{"formula": "Ti5ZnIn4", "sg": "P4/mmm", "xc": "r2SCAN", "log moment slope with log volume": 4.33, "hydrostatic bulk modulus [GPa]": 102}
{"formula": "Ca4Pt3Ag", "sg": "R-3m", "xc": "r2SCAN", "unscreened plasma energy of free electrons [eV]": 4.52, "lowest plasmon [eV]": 10.20, "plasmonic quality −ε1/ε2 at 633 nm": 0.58, "sunlight absorbed by an opaque piece [%]": 36, "daylight through a 10 nm film [%]": 32, "width of hyperbolic range [eV]": 0.00}
{"formula": "Y₂NpN₄", "sg": "Pbam, No. 55", "xc": "r2SCAN", "energy above hull [meV/atom]": 0.0, "cohesive energy [eV/atom]": 6.27, "density [g/cm³]": 7.97, "formation energy with spin-orbit coupling [eV/atom]": -1.768}
{"formula": "HfZrBi", "sg": "I4mm, No. 107", "xc": "r2SCAN", "reflectance (450 nm) [%]": 58, "reflectance (550 nm) [%]": 54, "reflectance (633 nm) [%]": 53, "reflectance (650 nm) [%]": 53}
{"formula": "TaRh₂Cu", "sg": "P4/mmm, No. 123", "xc": "r2SCAN", "nearest neighbours (Rh–Cu) [Å]": 2.66, "nearest neighbours (Ta–Rh) [Å]": 2.66}
{"formula": "FeO(O₂)(SO₄)", "sg": "P1̄, No. 2", "xc": "HSE06", "calculated gap of one spin [eV]": 2.11}
{"formula": "Ac₂Au₃Al₄Sn", "sg": "P4̄m2, No. 115", "xc": "r2SCAN", "interband ε2 (3 eV)": 18, "interband ε2 (5 eV)": 6.0}
{"formula": "Sr₂Pd₂Al", "sg": "Fdd2, No. 43", "xc": "r2SCAN", "mean Bader charge (Sr) [e]": 1.30, "mean Bader charge (Pd) [e]": -1.69, "mean Bader charge (Al) [e]": 0.78}
{"formula": "Sr₂Ir₂O₇", "sg": "Fd3̄m, No. 227", "xc": "r2SCAN", "electrons per atom (filled shells, Ir 5d)": 6.4, "band centre from the Fermi level (filled shells, Ir 5d) [eV]": -4.09, "electrons per atom (filled shells, O 2p)": 4.9, "band centre from the Fermi level (filled shells, O 2p) [eV]": -3.43}
{"formula": "CsYO2", "sg": "P63/mmc", "xc": "r2SCAN", "energy above hull [meV/atom]": 0.0, "cohesive energy [eV/atom]": 5.51, "density [g/cm³]": 5.71}
{"formula": "CaBi₂HfO₆", "sg": "R3, No. 146", "xc": "HSE06", "calculated band gap [eV]": 4.3}
{"formula": "ZnNb₄Te₈", "sg": "F4̄3m, No. 216", "xc": "r2SCAN+rVV10", "volume [Å³ per atom]": 27}
{"formula": "Gd3AcV4O16", "sg": "C222", "xc": "r2SCAN", "mean Bader charge (Gd) [e]": 2.26, "mean Bader charge (Ac) [e]": 2.37, "mean Bader charge (V) [e]": 2.26, "mean Bader charge (O) [e]": -1.14}
{"formula": "NiCu5Zn4", "sg": "P4/mmm", "xc": "r2SCAN", "states at the Fermi level [per eV per atom]": 0.31}
{"formula": "HfNb8B12", "sg": "Immm", "xc": "r2SCAN", "energy of formation [eV per atom]": -0.9}
{"formula": "Ba2AgZn4Si3", "sg": "P-4m2", "xc": "r2SCAN", "interband ε2 (0.5 eV)": 37, "interband ε2 (0.75 eV)": 21, "interband ε2 (1 eV)": 20, "interband ε2 (1.25 eV)": 21, "interband ε2 (1.5 eV)": 19, "interband ε2 (2 eV)": 23}
{"formula": "Ba₂InRuO₆", "sg": "Fm3̄m, No. 225", "case": "99Ru Mössbauer parameters", "xc": "r2SCAN", "isomer shift against Ru metal (Ru) [mm/s]": 0.01, "quadrupole coupling (Ru) [mm/s]": 0.00, "field gradient Vzz (Ru) [×10²¹ V/m²]": -0.011, "field gradient's asymmetry (Ru)": 0.00}
{"formula": "Sr₃Ag₄Al₂", "sg": "C2/m, No. 12", "xc": "r2SCAN", "wavelength (dip in reflectance) [nm]": 600, "reflectance (dip in reflectance) [%]": 62}
{"formula": "C₆H₁₆MgO₈", "sg": "P2₁/c, No. 14", "xc": "HSE06", "calculated band gap [eV]": 7.2}
{"formula": "Sc₅PtCu₄", "sg": "P4/mmm, No. 123", "xc": "r2SCAN", "permittivity at 633 nm (ε1)": -4.2, "permittivity at 633 nm (ε2)": 7.0}
{"formula": "MnFe₄Ga", "sg": "P1̄, No. 2", "xc": "r2SCAN", "volume [Å³ per atom]": 13}
{"formula": "K₂Zr₇Cl₁₈", "sg": "P1̄, No. 2", "xc": "r2SCAN+rVV10", "electron mass (at 13° from the normal to the bc plane) [m_e]": 2.4, "electron mass (at 21° from [01−1]) [m_e]": 6.7, "electron mass (at 14° from [011]) [m_e]": 16}
{"formula": "HoScS₃", "sg": "Pnma, No. 62", "xc": "r2SCAN", "energy of formation [eV per atom]": -2.3}
{"formula": "Ba₂LuWO₆", "sg": "R3̄m, No. 166", "xc": "r2SCAN+U", "nearest neighbours (W–O) [Å]": 1.98, "nearest neighbours (Lu–O) [Å]": 2.19, "nearest neighbours (Ba–O) [Å]": 2.92}
{"formula": "InMoO₄", "sg": "Cmmm, No. 65", "xc": "r2SCAN+U", "site moments (Mo) [μB]": 0.56}
{"formula": "TiTaPd₆", "sg": "P4/mmm, No. 123", "xc": "r2SCAN", "electrons per atom (filled shells, Ti 3d)": 2.7, "band centre from the Fermi level (filled shells, Ti 3d) [eV]": -2.69, "electrons per atom (filled shells, Ta 5d)": 3.7, "band centre from the Fermi level (filled shells, Ta 5d) [eV]": -3.96, "electrons per atom (filled shells, Pd 4d)": 9.2, "band centre from the Fermi level (filled shells, Pd 4d) [eV]": -4.05}
{"formula": "Co₄ZnGe₆", "sg": "I4̄2m, No. 121", "xc": "r2SCAN", "volume [Å³ per atom]": 14}
{"formula": "NiRhO2", "sg": "R-3m", "xc": "r2SCAN+U", "permittivity at 633 nm (ε1)": -7.4, "permittivity at 633 nm (ε2)": 7.1}
{"formula": "Bi₃O₃(PO₄)", "sg": "C2/m, No. 12", "xc": "r2SCAN", "mean Bader basin volume (Bi) [Å³]": 18.5, "mean Bader basin volume (P) [Å³]": 2.8, "mean Bader basin volume (O) [Å³]": 14.2}
{"formula": "Sr2AlGe3", "sg": "Fmmm", "xc": "r2SCAN", "volume [Å³ per atom]": 26}
{"formula": "CaPtCuGe₂", "sg": "I4̄m2, No. 119", "xc": "r2SCAN", "resistivity times mean free path along worst axis [×10⁻¹⁶ Ω m²]": 12.0}
{"formula": "Cu₂NiSe₄", "sg": "P1̄, No. 2", "xc": "r2SCAN with spin–orbit coupling", "magnetic anisotropy constant [MJ/m³]": 0.11, "magnetic anisotropy energy [meV per magnetic atom]": 0.090, "spin magnetisation [T]": 0.06}